{"compound": "H atom transfer from adsorbed CH3NH to the Al-terminated θ-CuAl2(001) surface, leaving CH2NH*", "method": "r²SCAN+rVV10//rev-vdW-DF2", "remark": "the same calculation in rev-vdW-DF2 missed its lab check; the barrier may be too low, as DFT didn't follow the whole path", "activation energy from the adsorbed reactant [eV]": 1.69}
{"compound": "clean W(110)", "system": "S atom (in FS; bonded to F, and to 3 W of the surface) of reacted SF6 (split into FS (on W) and 5 × F (on W)), coverage 0.88 × 10¹⁴ cm⁻²", "method": "RPBE ΔSCF on r²SCAN+rVV10 geometries", "remark": "not checked against measurements; other products may be lower", "XPS chemical shift of S 2p3/2 vs. S bonded to 6 F in SF6(g) (adsorbate-free surface work function added) [eV]": -12.13}
{"compound": "bulk solid LaF3", "space_group": "P-3c1", "system": "etch reaction LaF3(s) + 3 Hhfac(g) → La(hfac)3(g) + 3 HF(g)", "method": "HSE06-D3(BJ)//r²SCAN+rVV10", "remark": "only r2SCAN+rVV10 has a lab check's verdict", "overall reaction energy, normalised to the number of atoms removed [eV]": 3.08}
{"compound": "aqueous species Si(NH2)2(OH)–OSiH3", "system": "starting structure, before any attack on the bond at the dash", "method": "B3LYP-D4/C-PCM", "Si-O bond distance (bond to the leaving group) [Å]": 1.643}
{"compound": "the reaction Ru(cyclo[C(CHCH3)CHCHCHCHCH])* → Ru* + cyclo[C(CHCH3)CHCHCHCHCH]* on Ru(10-11)", "method": "optB88-vdW//rev-vdW-DF2", "remark": "the same calculation in rev-vdW-DF2 missed its lab check; close to its periodic image, so may depend on the cell's size", "activation energy from the adsorbed reactant [eV]": 1.08}
{"compound": "gas-phase dissociative electron attachment e⁻ + OsMe → Os⁻ + CH3", "method": "r²SCAN-D4//ωB97X-D3(BJ)", "remark": "not checked against measurements", "thermodynamic energy threshold E_thr at 0 K [eV]": 1.53}
{"compound": "gas-phase reaction Ru(PhEt)(tBu-dad) → Ru(tBu-dad) + PhEt", "system": "PhEt: ethylbenzene, tBu-dad: 1,4-di-tert-butyl-1,4-diazabutadiene", "method": "a collision-limit estimate on ωB97M(2)//PBE0-D3(BJ)", "remark": "not checked against measurements; far from the other functionals; a ground state's spin is unsure", "log10 k∞ (s⁻¹), upper bound, 200 °C": -17.4, "log10 k∞ (s⁻¹), upper bound, 300 °C": -10.6, "log10 k∞ (s⁻¹), upper bound, 400 °C": -5.9}
{"compound": "third transition state in the aqueous cleavage of the Si-N bond of Si(OH)-NH at a corner of the cage Si4(NH)6, whose other corners bear H (a cluster model of silicon nitride) by F⁻", "system": "3 further explicit waters, etchant at 1 mol/L, associative path; at this point: Si-N breaks", "method": "B3LYP-D4/C-PCM", "Si-N bond distance (bond to the leaving group) [Å]": 2.387, "imaginary frequency magnitude [cm-1]": 128}
{"compound": "gas-phase protolysis Al(CH3CH(CH3)O)(CH3)2 + N2H4 → Al(NH2NH)(CH3)2 + CH3CH(CH3)OH", "method": "collision-limit rate theory on ωB97M-V//ωB97X-D3(BJ)", "remark": "this method missed its lab check on rates; no saddle was found, and the real rate may be far lower", "log10 of an upper bound on the high-pressure-limit rate coefficient in cm³ molecule⁻¹ s⁻¹ at 100 °C": -15.8, "log10 of an upper bound on the high-pressure-limit rate coefficient in cm³ molecule⁻¹ s⁻¹ at 200 °C": -14.3, "log10 of an upper bound on the high-pressure-limit rate coefficient in cm³ molecule⁻¹ s⁻¹ at 300 °C": -13.2, "log10 of an upper bound on the high-pressure-limit rate coefficient in cm³ molecule⁻¹ s⁻¹ at 400 °C": -12.5}
{"compound": "gaseous FeH", "system": "name: iron monohydride", "method": "binary-encounter-Bethe (BEB) theory on Hartree-Fock orbitals with an ωB97M-V threshold", "remark": "not checked against measurements; Hartree-Fock's electronic state may differ from DFT's", "total electron-impact ionization cross section at 8 eV [Å²]": 0.0850, "total electron-impact ionization cross section at 10 eV [Å²]": 0.527, "total electron-impact ionization cross section at 12 eV [Å²]": 1.00, "total electron-impact ionization cross section at 15 eV [Å²]": 1.76, "total electron-impact ionization cross section at 20 eV [Å²]": 2.71, "total electron-impact ionization cross section at 30 eV [Å²]": 3.76}
{"compound": "gas-phase dissociative ionization e⁻ + NiCpH → NiH⁺ + Cp + 2 e⁻", "method": "PBE0-D3(BJ)//ωB97X-D3(BJ)", "remark": "not checked against measurements", "thermodynamic energy threshold E_thr at 0 K [eV]": 11.31}
{"compound": "Os", "space_group": "P63/mmc", "system": "slip by 1/3[1-100] on (0001), under 3% compressive strain along the plane's normal, counting the work against that constant stress", "method": "r2SCAN", "remark": "not checked against measurements", "γus (normal relaxation only) [mJ/m²]": 1702, "normalized displacement at the GSFE curve maximum, with atoms relaxed only normal to the fault plane": 0.56, "maximum restoring stress, relaxation along the plane normal only [GPa]": 31.21, "generalised stacking fault energy at complete slip, with relaxation restricted to the normal direction [mJ/m²]": 1046}
{"compound": "gas-phase ion-pair dissociation e⁻ + MnO3Cl → MnO3⁺ (rearranged) + Cl⁻ + e⁻", "method": "ωB97M-V//ωB97X-D3(BJ)", "remark": "not checked against measurements; unsure, as CCSD(T) disagrees; the double hybrid and the other functionals disagree; spin-contaminated", "thermodynamic energy threshold E_thr at 0 K [eV]": 8.69}
{"compound": "the aqueous cleavage of the Si-O bond of Si(CH3)3-OH (a cluster model of a low-k organosilicate) by HF with H3O⁺", "system": "3 further explicit waters, etchant at 1 mol/L, its parts already together, direct path with no adduct", "method": "ωB97M-V/SMD//B3LYP-D4", "remark": "this method missed its lab check; the change with temperature is unreliable", "Gibbs free energy barrier at 80 °C (largest rise from the reactants or any preceding minimum) [kJ mol⁻¹]": 63.0, "log10 of the pseudo-first-order Eyring rate constant per bond in s⁻¹ at 80 °C and 1 mol/L preassociated etchant": 3.6}
{"compound": "ordered Hf0.5Zr0.5O2", "space_group": "Pc", "system": "hydrogen interstitial neighboring silicon on the hafnium site, polar orthorhombic phase, Hf and Zr in alternate (001) planes, charge -1, C1 symmetry, atom: the defect's H, with 1 Si as neighbours", "method": "r2SCAN", "single-atom spring constant k_max along the stiffest direction with all other atoms clamped [eV/Å²]": 26.7, "self-force constant along the middle principal axis with the rest of the lattice frozen [eV/Å²]": 3.26, "on-site IFC (softest axis, other atoms fixed) [eV/Å²]": 2.94, "decrease in harmonic zero-point energy on replacing hydrogen with deuterium [meV]": 80}
{"compound": "Rh(111) at a terrace loading of 9.1 F/nm²", "system": "etch step *RhF + *F → RhF2(g) (the Rh is an adatom, and takes F from the terrace), in-plane supercell area: 0.99 nm2", "method": "rev-vdW-DF2//r²SCAN+rVV10", "remark": "not checked against measurements; another form of the site takes a further ligand with no barrier; its electronic state is in doubt; r2SCAN+rVV10's magnetism here may be an artefact; the open-shell product is less sure", "ΔE_rxn (to separated products) [eV]": 1.35}